Calculated properties

Formula	Symmetry	Case	Functional	Remark	Result
CdZn4O5	I-4m2	electrons	HSE06 + SOC	-	Seebeck coefficient α for a doping density of 1e+18/cm³ at 900 K -455 μV K⁻¹; Seebeck coefficient α for a doping density of 1e+19/cm³ at 900 K -262 μV K⁻¹; Seebeck coefficient α for a doping density of 1e+20/cm³ at 900 K -101 μV K⁻¹
BSe<sub>3</sub>Tl	Cc, no. 9	p-type conduction	r2SCAN + SOC	The undoped crystal's own electrons and holes change the coefficient by 10 μV/K or more up to 10¹⁸ per cm³ at 900 K, and the second set's often at heavier doping and lower temperature too. Those values hang on the gap, and on giving electrons and holes the same relaxation time. r2SCAN usually makes a gap too narrow. HSE06 gives these bands a gap of 1.56 eV	Seebeck coefficient α for a doping density of 1e+18/cm³ at 900 K 590 μV K⁻¹; Seebeck coefficient α for a doping density of 1e+19/cm³ at 900 K 475 μV K⁻¹; Seebeck coefficient α for a doping density of 1e+20/cm³ at 900 K 280 μV K⁻¹; Seebeck coefficient α for a doping density of 1e+21/cm³ at 900 K 106 μV K⁻¹